zinc-blende FeN (space group F-43m), (110) surface, 10.5 Å film by DFT (r2SCAN) (remark: doubtful: it includes the strain energy of another functional's geometry) → surface formation energy 1.9 J m⁻²
(010)-oriented Nb₂TaCN₂ surface (space group Immm, orthorhombic), 4.4 Å film by DFT-PBE → near-Fermi-level density of states (DOS, window half-width ≈ 0.2 eV) 0.456 states/eV per atom
PtCs₂Cl₆ (space group Fm3̄m, cubic) by DFT-PBE → ρ_calc 3.786 g cm⁻³, average nearest-neighbor distance 2.661 Å, a-axis lattice constant 10.57 Å, avg. distance from Cs to its 12 NNs 3.749 Å [experimental value: density 4.197 g/cm³, a = 10.215 Å (cubic)]
(112̄0)-oriented Cd₃SeTe₂ surface (space group P3m1, trigonal), 4.6 Å film by DFT-PBE → surface formation energy 0.2 J m⁻²
AlSc₂GaIn₂N₆ (space group Cm, monoclinic) by DFT-PBE → average volume per atom 14 Å³ per atom
InAl₄P₃Sb₂ (space group Cm, monoclinic) by DFT-PBEsol → In₅P₃Sb₂–Al₅P₃Sb₂ mixing energy (Cm endmembers as reference) 12.84 meV atom⁻¹
(010)-oriented CoFeB₂ surface (space group Pmc2₁, orthorhombic), 7.8 Å film by DFT-PBEsol → average nearest-neighbor distance 1.907 Å, film thickness (nucleus to nucleus) 6.749 Å, separation of the closest pair of atoms 1.698 Å
B20 MnSi (space group P2₁3, cubic) by DFT (r2SCAN) → near-Fermi-level density of states (DOS, window half-width ≈ 0.4 eV) 0.466 states/eV per atom, spin polarisation in the vicinity of the Fermi level -4.95 %, largest single-site spin moment (m_max) 2.063 Bohr magnetons [experimental value: ordered moment 0.4 μB (cubic B20, for Mn, helimagnetic ordered state)]
Al₄PbSnO₈ (space group Pm, monoclinic) by DFT-PBEsol → average volume per atom 14 Å³ per atom
Nb₂CN (space group R3̄m, rhombohedral) by DFT-PBEsol → average volume per atom 11 Å³ per atom
ordered Mg₀.₅Zn₀.₅Cl₂, substitutional copper on the zinc site (CuZn) in a sheet, 25% Cu by DFT-PBE → total spin magnetic moment of the cell 1 Bohr magnetons, largest single-site spin moment (m_max) 0.524 Bohr magnetons
Sc₂YN₃ (space group P3̄m1, trigonal) by DFT-PBEsol → near-Fermi-level density of states (DOS, window half-width ≈ 0.4 eV) 0.041 states/eV per atom
AgBaO₂ (space group Cmcm, orthorhombic) by DFT-PBE → average volume per atom 19 Å³ per atom
(110)-oriented ordered Sr₀.₅Ca₀.₅ surface (space group P4/mmm, tetragonal), 17.3 Å film by AM05 → workfunction 2.5 eV
ordered Ba₀.₂Sr₀.₈O (space group Immm, orthorhombic), neutral oxygen vacancy (VO) (site 3 of 3), 30-atom cell, from the pure elements by MACE-MPA-0 (machine-learned potential) → E_f 5.8 eV
(100)-oriented ordered CdS₀.₈Se₀.₂ surface (space group Imm2, orthorhombic), 8.3 Å film by DFT-PBE → E_vac − E_CBM 4.3 eV